First-principles data

| Formula | Theory | Newly formed Sc–O bond distance in product 1 [Å] | Mayer's bond order for the new scandium-oxygen bond in the first-listed product | q_Sc (Hirshfeld, product 1) [e] | r(H–C) for the bond formed in the second product [Å] | MBO(H–C) for the new bond in the second product |
|---|---|---|---|---|---|---|
| gas-phase protolysis ScCp2Cl + HCOOH → Sc(HCOO)CpCl + CpH | ωB97X-D3(BJ) | 2.13 | 1.04 | 0.53 | 1.11 | 0.92 |